Computed values

Formula & Space group & System & Theory & Remark & Result \\
\hline
Sr2Pt3AuSi4 & P-4m2, tetragonal & - & r2SCAN+SOC & - & density of states N(E) averaged over approximately E_F ± 0.4 eV 0.399 states/eV per atom \\
SnZrNb2S8 & P3m1, trigonal & aluminum at the tin position (Al_Sn), 1 of 4 replaced & vdW-DF2 & doubtful: it includes the strain energy of another functional's geometry & energy of substitution -1.67 eV \\